Simulation summary

DFT (r2SCAN) gives neutral antisite Ga on the As sublattice (GaAs) (site 5 of 6) in InGaAl4As6 (Pm, No. 6) (24-atom host supercell) a mean outward shift of the defect site's first shell of neighbours of 0.050 Å and a largest shift of a host atom of 0.073 Å. DFT (PBEsol) predicts that neutral antisite Hg on the S sublattice (HgS) (site 1 of 4) in Cd6HgS4Se3 (R3m, No. 160) (42-atom host supercell) (remark: doubtful) has a net spin moment of the cell of 0.222 μB and a largest spin moment on one atom of 0.023 μB. MEAM (force field) predicts that VPd3 (P63/mmc) has a lowest optical phonon at the zone centre (negative if imaginary) of 102.4 cm⁻¹. r2SCANh gives Ba2WO3F4 (Cc, No. 9) a theoretical widest gap near the Fermi level of 5.136 eV and a theoretical gap between filled and empty levels of 5.136 eV.